Calculated properties

We ran r2SCAN+rVV10 on the etch step (*Ge)GeHF2 → *GeF + GeHF(g) (GeHF leaving) on hydrogen-terminated germanium (111) with one Ge-H bond per top-layer atom (simulation box with 1.25 nm² in-plane area) and found that its ZPE correction to the reaction energy, separated products is -0.10 eV.

We ran ωB97M-V/C-PCM//B3LYP-D4 on the combined attack of HF and H3O⁺ on a SiH3-GeH3 cluster representing SiGe with Si–Ge bond rupture in aqueous medium (microsolvated by 3 additional H2O, c(preassociated etchant) = 1 mol/L, direct path without an adduct) (remark: this method missed its lab check; ωB97M-V's barriers for Ge and SiGe are far above those from measured etch rates) and found that its Gibbs free energy barrier at 25 °C (largest rise from the reactants or any preceding minimum) is 142.0 kJ/mol and its log10(k_Eyring/s⁻¹) per bond at 25 °C with 1 mol/L pre-associated etchant is -12.1.

We ran DFT-HSE06 on a Pt substitutional on Ta in orthorhombic strontium bismuth tantalate (No. 36) and found that its zero-phonon line (ZPL) for electron capture at q = 0 is 2.76 eV, its reorganization energy for electron capture by the q = 0 defect is 1.00 eV, its mean phonon energy ħω for electron capture at q = 0 is 59 meV, its HR factor S, lower limit (e⁻ capture, charge state 0) is 16.9, its classical ΔE_b for nonradiative electron capture at charge 0 is 0.77 eV and its E_em (radiative e⁻ capture, initial charge 0) is 1.76 eV.

When interstitial-type F defect near the boundary of non-crystalline HfO2 on non-crystalline InGaZn4O7 (4.6 Å deep in the amorphous HfO2 measured from interface #1, number of Hf bonds 2 for charge +1 e and 3 for charge -1 e) is calculated with DFT-HSE06 (remark: one site in one model; a metastable level; includes a wider rearrangement of the stack; involves a charge at which the stack's own anions bond to each other; its depth differs with its charge; this method missed its lab check; includes rebonding), the ΔQ (+1/0) is 27.1 amu^½ Å.

When F-doped Σ11 (332)[1-10] symmetric tilt grain boundary in fcc Cu (one segregated atom for every 1.20 nm² of boundary) is calculated with DFT-r2SCAN (remark: only its sign was checked against measurements), the change in ideal work of separation per segregant atom, Rice-Wang thermodynamic model, segregant remaining at its as-fractured site (negative if embrittling) is -0.89 eV and the W_sep(segregated) − W_sep(clean), as-cleaved solute position is -0.12 J/m2.

When an O atom (bonded to 2 In and 2 Ga; 2.72 Å from the defect) at an O vacancy holding one H (charge -1; as H on metal; the missing O was bonded to 2 In, 1 Ga and 1 Zn; nearest metals Zn at 1.8 Å, Ga at 2.0 Å, In at 2.2 Å, In at 2.6 Å and In at 3.3 Å) in non-crystalline In–Ga–Zn oxide with [In]:[Ga]:[Zn] = 3:2:1 is calculated with HSE06 on r2SCAN geometries (remark: such values missed their lab check; a learned potential made the glass; it may ionize in a larger cell; metals trap two of the electrons, and in HSE06 such forms are almost never as stable as charge +1; includes a lasting rearrangement of the glass), the NQCC C_Q for ¹⁷O is -3.07 MHz.

We ran DFT-r2SCAN on an adsorbed W atom on the Si termination of C11b WSi2(101) (unreconstructed, termination with the lowest surface energy) (remark: not checked against measurements; a lower path may exist; uses lower magnetic states in which it wasn't relaxed; this ideal face wouldn't be stable in equilibrium) and found that its Vineyard attempt frequency across [010] is 12 THz and its abs(ν‡), imaginary mode at the transition state, across [010] is 2.1 THz.

We ran ωB97M-V/SMD//B3LYP-D4 on the aqueous cleavage of the Ge-Ge bond of Ge(OGeH3)(GeH3)2-GeH3 (a cluster model of germanium under its native oxide) by OH⁻ (3 further explicit waters, etchant at 1 mol/L, direct path with no adduct) (remark: this method missed its lab check; a structure keeps a stray imaginary mode) and found that its relative electronic energy of the bond-cleaved intermediate with a new group on the central atom (separated reactants as zero) is -11.1 kJ/mol.